First-principles data

Compound & System & Method & Remark & Tantalum 4f7/2 electron binding energy below the Fermi level after calibration against a single experimental peak [eV] \\
\hline
TaN(100) (cubic, clean, distorted) & surface Ta atom (bonded to 5 N, and to O of the adsorbate; 0.7 Å below the adsorbate-free surface's top heavy atom) beside intact adsorbed H2O, coverage 0.65 per nm² & r²SCAN ΔSCF on r²SCAN+rVV10 geometries & its lab check passed, but had no case like this; the thin slab distorts; the surface is metastable, as it has a lower form; the slab is probably too thin, so it may be 0.4 eV off; its calibration, in a metal, may not carry over; at best metastable, as a reacted form is lower & 23.92 \\